Si(110), with one H on each top Si atom versus amorphous SiO2 with 4.1 OH per nm², initial uptake of BCl3 with no inhibitor, precursor at 10 Pa by transition-state theory on r²SCAN+rVV10 (no better than guessing on published processes) (remark: this method missed its lab check on sticking probabilities; first steps on ideal surfaces, not a film's selectivity; one patch of a glass that a learned potential made; the limits are for a further step that takes 1 s or no time; the slab has a lower form; this approach missed its lab check on selectivity) → lower limit of log10 of the uptake rate on H-terminated Si(110) over that on SiO2 (400 °C) -16.1, lower limit of log10 of the uptake rate on H-terminated Si(110) over that on SiO2 (500 °C) -14.0, lower limit of log10 of the uptake rate on H-terminated Si(110) over that on SiO2 (600 °C) -12.4, upper limit of log10 of the uptake rate on H-terminated Si(110) over that on SiO2 (400 °C) -9.7, upper limit of log10 of the uptake rate on H-terminated Si(110) over that on SiO2 (500 °C) -8.5, upper limit of log10 of the uptake rate on H-terminated Si(110) over that on SiO2 (600 °C) -7.5